Computed values

the reaction Si2H6* → SiH3SiH2* + H* on Ir(211) precovered with 1.6 hfac per nm², 1.82 nm² cell, hfac: hexafluoroacetylacetonate; harmonic transition-state theory on r2SCAN+rVV10//rev-vdW-DF2 (remark: the same calculation in rev-vdW-DF2 missed its lab check on clean surfaces' barriers; it may split as it lands); log₁₀ of the forward rate constant k$_f$ (s⁻¹) at 200 °C: 10.6; log₁₀ of the forward rate constant k$_f$ (s⁻¹) at 300 °C: 10.7; log₁₀ of the forward rate constant k$_f$ (s⁻¹) at 400 °C: 10.7
reaction Rh(CH2CHCHCH2)(Cp)* + O* → Rh(CH2CHCCH2)(Cp)* + OH* on Rh(211) precovered with 7.9 O per nm², surface cell area 1.78 nm²; harmonic transition-state theory on RPBE//rev-vdW-DF2 (remark: the layer rearranges into a higher form than its reference, and a lower one may exist; the barrier may be too high, as the path starts above the reactants' lowest state; may be too fast, as any rise to the separated fragments isn't counted); log10 of the forward rate constant in s⁻¹ at 200 °C, per site at unit coverages: -5.5; log10 of the forward rate constant in s⁻¹ at 300 °C, per site at unit coverages: -2.2; log10 of the forward rate constant in s⁻¹ at 400 °C, per site at unit coverages: 0.1